Simulation summary

TiPtAl2 in P4/mmm, #123, lattice fixed to that of TiNiAl2 by r2SCAN meta-GGA => electron-phonon resistivity at 300 K 15.2 μΩ-cm
PtCu3 in Pmmm by DFT-LDA => computed electronic band gap 0.00 eV [lab value: PtCu3 (disordered fcc (A1), Fm-3m): band gap = 0 eV (metallic, no gap)]
ZnInGaGeN4 in Pm, #6, lattice fixed to that of ZnInGaSnN4 by HSE06 hybrid DFT => computed electronic band gap 0.88 eV
Au6Cu in P4/mmm by DFT (PBEsol) => volume 17.6 Å^3/atom
Mg5S4Te in I-4m2, +1% biaxial strain in the (001) plane by HISS => computed electronic band gap 3.00 eV
Te4Sb3AsBr4 in Cm by HSE06+D3(BJ) => volume 30.4 Å^3/atom
LiAuP2 in C2/m, #12 by r2SCAN meta-GGA => electron effective mass m* 0.21 m_0
Pb4SnSe2Te3 in R3m, #160 by GFN1-xTB (tight binding) => modulus of rigidity (Hill average) 50.60 GPa, Hill Young's modulus E_H 129.6 GPa, elastic modulus C11 167.3 GPa, elastic modulus C12 40.60 GPa, elastic modulus C13 87.18 GPa, elastic modulus C33 122.8 GPa
NbZr2CN2 in I4mm, #107 by r2SCAN meta-GGA => computed electronic band gap 0.00 eV
Zn2HgAsI3 in Pm, #6, +0.8% biaxial strain parallel to (010) by sX-LDA => computed electronic band gap 1.32 eV
LaCo2NiCu2 in Cccm, #66 by HSE06 hybrid DFT => net magnetic moment μ 0.63 μB/atom
K3F2Br in Immm, #71, +4.5% axial strain along [100] at fixed cross-section by DFT (PBEsol) => minimum optical phonon frequency ω_min at the Γ point (imaginary modes negative) 43.62 cm-1, average electronic part of the relative permittivity 2.228, long-wavelength refractive index n_∞ averaged over polarisation directions 1.493